First-principles data

DFT-LDA gives a sheet of B2CTe (space group R3m) (4 layers) (remark: doubtful) a work function of 3.18 eV.

rSCAN gives VFePd3Ni3 (space group P-4m2) a magnetic moment of 0.81 μB/atom.

PET-OMat-S (machine-learned potential) gives Pb2Si2Ge3C (space group Fmm2) a highest zone-centre vibration of the computed cell of 767.3 cm⁻¹.

GGA-PBE gives a neutral N vacancy in GaAlNAs (space group R3m) (cell size N_atoms = 28) a density of states within about 0.4 eV of the Fermi level of 0.149 states/eV per atom.

r2SCAN meta-GGA predicts that the rock-salt NaCl (001) surface (slab thickness = 14.0 Å) has a calculated band gap of 5.97 eV. In experiments on bulk NaCl (Fm-3m), the band gap is 8.6 eV (298 K).

PBEsol+U predicts that the (11-20) surface of MgZnO2 (space group R-3m) (9.0 Å film) has an ionization potential of 4.98 eV.

GGA-PBE predicts that a neutral Al-on-In antisite in InGa2AlO6 (space group R3) (40-atom supercell, referenced to the pure elements) has a formation energy of -3.44 eV.

r2SCAN meta-GGA gives a neutral Zn vacancy in ZnAl2O4 spinel (28-atom supercell, referenced to the pure elements) a formation energy of 6.87 eV.